DFT results

ordered ZnSn0.5Si0.5N2 [Pmn21]; r2SCAN meta-GGA; Pugh's ductility index (B/G) 1.96; speed of longitudinal sound waves 7.19 km/s; transverse elastic wave velocity vt 3.96 km/s; average sound speed v_avg 4.41 km/s; Debye temperature (ΘD) 578 K; κ_min 1.6 W/(m·K)